Simulation summary

orthorhombic CuNiZn2 (No. 47), (010)-plane biaxial strain: +1.2%
functional: PET-OMat-S (machine-learned potential)
energy relative to the unstrained structure: 0.732 meV per atom
mean in-plane stress (negative in compression): 0.919 GPa

Ti2VTa2C5 (R-3m), +1.5% biaxial strain in the (0001) plane
functional: PBEsol
energy relative to the unstrained structure: 8.656 meV per atom
mean in-plane stress (negative in compression): 8.922 GPa

orthorhombic AgAu2Sn (No. 25), +3.6% axial strain along [010] at fixed cross-section
functional: PET-OMat-S (machine-learned potential)
energy relative to the unstrained structure: 8.097 meV per atom
applied uniaxial stress (σ > 0 for tension): 3.059 GPa

rhombohedral elemental antimony (No. 166), (0001)-plane biaxial strain: +1%
functional: PBE
energy relative to the unstrained structure: 1.719 meV per atom
mean in-plane stress (negative in compression): 0.868 GPa